DFT results

When scandium-doped ZrO2 in the polar Pca2_1 phase, Sc on 6.25% of cation sites with compensating V_O on 1.56% of O sites ((111) film, +3% biaxial strain, one Zr30Sc2O63 SQS) is calculated with r2SCAN+rVV10 (remark: the polar phase is strongly distorted), the effective coordination of Sc atoms is 5.8, the mean bond distance of Sc to its bonded neighbours is 2.134 Å, the effective coordination of Zr atoms is 6.4, the mean bond distance of Zr to its bonded neighbours is 2.147 Å, the effective coordination of O atoms is 3.3 and the mean bond distance of O to its bonded neighbours is 2.149 Å.